Formula & Symmetry & System & Functional & Remark & Result \\
\hline
Hf3BN2 & Immm & (001) surface, ending in HfN over HfB & r²SCAN & - & surface relaxation Δz of the outer N atoms (relative to the slab center, outward positive) -0.14 angstrom; surface relaxation Δz of the outer Hf atoms (relative to the slab center, outward positive) -0.09 angstrom \\
Hf7ZrO16 & P1, triclinic & O-site vacancy, Wyck. 1a, frac. coords. 0.19 0.55 0.4 & r2SCAN with HSE06 band edges & further charges may be stable & (2+/1+) thermodynamic transition level above the valence band edge 3.53 eV; (2+/1+) thermodynamic transition level below the conduction band edge 2.38 eV; (1+/0) thermodynamic transition level above the valence band edge 4.05 eV; (1+/0) thermodynamic transition level below the conduction band edge 1.86 eV \\
GeSiS3 & P21/c & N on S's site, site 4e at 0.22 0.53 0.44 & r2SCAN+rVV10 with HSE06 band edges & - & (0/1-) thermodynamic transition level above the valence band edge 0.99 eV; (0/1-) thermodynamic transition level below the conduction band edge 1.91 eV \\
Ca2SnO4 & Imma, orthorhombic & Li on the Ca site, Wyckoff position 4e at (0, 0.25, 0.61) & r2SCAN with HSE06 band edges & further charges may be stable & (0/1-) thermodynamic transition level above the valence band edge 1.11 eV; (0/1-) thermodynamic transition level below the conduction band edge 2.63 eV \\